| Compound | Space group | System | Theory | Remark | Result |
|---|---|---|---|---|---|
| Mo(110), with half a layer of O in threefold hollows (2×1) | - | B atom (in BH2; bonded to 2 H, and to O of the surface) of reacted B2H6 (split into B2H5 (on Mo and O) and H (on Mo)), coverage 0.89 per nm² | r2SCAN ΔSCF on r2SCAN+rVV10 geometries | not checked against measurements; other products may be lower | core-level B 1s binding-energy shift (relative to B bonded to 4 H and B in gaseous B2H6, after adding the adsorbate-free surface's work function) -1.90 eV; initial-state part of the B 1s shift (relative to B bonded to 4 H and B in gaseous B2H6, after adding the adsorbate-free surface's work function) 0.80 eV; final-state (screening) part of the B 1s shift (relative to B bonded to 4 H and B in gaseous B2H6, after adding the adsorbate-free surface's work function) -2.70 eV |
| 4H-SiC | P63mc | B on C's site next to a vacancy of C, 4H polytype, charge +1, on the C site with 4 Si at 1.89 Å, atom: B with 4 Si at 1.87 to 1.95 Å, part of the defect | HSE06 ΔSCF on r2SCAN geometries | such values missed their lab check, which had only other elements | core-level B 1s binding-energy shift (relative to B on Si's site at charge -1) -2.85 eV |